r2SCAN run on a-InGaZnO4 cooled at a rate of 3 × 10¹² K/s, O atom (bonded to 2 In and 1 Ga; 3.89 Å from the defect) at an O vacancy holding one H (charge +1; as H on metal; the missing O was bonded to 1 In and 2 Ga; nearest metals Ga at 1.5 Å, Ga at 2.0 Å, In at 2.5 Å, In at 3.2 Å and Ga at 3.6 Å) (remark: such values missed their lab check; a learned potential made the glass; includes a lasting rearrangement of the glass) finished: ¹⁷O quadrupolar coupling constant C_Q = 4.75 MHz, η_Q = 0.49